First-principles data

Formula & Symmetry & Case & Theory & Remark & Result \\
\hline
LiYI₄ & P2/m, monoclinic & atomically thin sheet, 2 layers & DFT (LDA) & - & electron affinity χ 4.4 eV \\
La₂Pd₄P₃ & I-4m2, tetragonal & - & DFT-r2SCAN & - & DOS near EF (about ±0.2 eV) 0.223 states/eV per atom \\
Ru₇Rh₂Ni & P3m1, trigonal & - & DFT-PBEsol & - & unit-cell parameter a 2.682 Å; lattice constant c 21.07 Å \\
CaPd12 & P6/mmm & - & N12 & - & DOS near EF (about ±0.4 eV) 1.437 states/eV per atom \\
FeCo₂B(010) & Pnma, orthorhombic & 16.3 Å film & DFT-PBEsol & - & DOS near EF (about ±0.2 eV) 1.004 states/eV per atom; spin polarisation of the electronic states near the Fermi level -53.37 %; largest single-site spin moment (m_max) 2.291 Bohr magnetons \\
CrFe₄Rh & F-43m, cubic & neutral Rh on the Cr site, 24-atom cell, from the pure elements & MACE-MPA-0 (machine-learned potential) & - & E_f -0.1 eV \\
GaAl₄BP₆ & P1, triclinic & - & DFT-HSE06 & - & computed largest energy gap near the Fermi level 1.823 eV; computed occupied-unoccupied gap 1.823 eV \\
Mg2ScPd2 & P-3m1 & Ag substituting for Mg, 1 in 12 & SevenNet-l3i5 (machine-learned potential) & - & substitution energy E_sub 0.3 eV \\
CuGeAsS & R3m, rhombohedral & Si at the Ge position, 1 in 13 & DFT-HSE06 & doubtful: it includes the strain energy of another functional's geometry & substitution energy E_sub -0.4 eV \\
Fe₃Pd₅ & Cmmm, orthorhombic & - & WC & - & DOS near EF (about ±0.4 eV) 0.820 states/eV per atom; spin polarisation of the electronic states near the Fermi level -59.31 %; largest single-site spin moment (m_max) 3.111 Bohr magnetons \\
ordered Hf₀.₅Ti₀.₅NiGe & Cm, monoclinic & - & DFT-HSE06 & - & cell volume per atom 15 Å³ per atom \\
La₂Au & Pnma, orthorhombic & - & PET-OMAD-S (machine-learned potential) & - & cell volume per atom 29 Å³ per atom \\
La₂YRh₄Sb₃ & P-4m2, tetragonal & - & SG4 & - & DOS near EF (about ±0.4 eV) 0.739 states/eV per atom \\
SnZr₂MoS₈ & C2/m, monoclinic & neutral Zr monovacancy, 24-atom cell & DFT-r2SCAN & - & DOS near EF (about ±0.4 eV) 0.274 states/eV per atom \\
Cs2Lu2Bi2S & I4/mmm & neutral Lu vacancy, 35-atom cell & DFT-r2SCAN & - & maximum host-atom displacement Δr_max 0.468 Å \\
LaPtAl & Pnma & - & PET-OMAD-S (machine-learned potential) & - & E_form -1.1 eV per atom \\